Computed values

At the r2SCAN level, wurtzite-derived beta-CuGaO₂ shows a magnetic moment of 0.00 μB/atom.

At the r2SCAN level, MnNb17O18 (Pmmm) shows a magnetic moment of 0.00 μB/atom.

At the r2SCAN level, cubic Ra₂ZnTeO₆ (Fm-3m) shows a magnetic moment of 0.00 μB/atom.

At the rev-vdW-DF2 level, monoclinic Cs₃Li₂CuSeS₂ (P2₁/m) shows a magnetic moment of 0.00 μB/atom.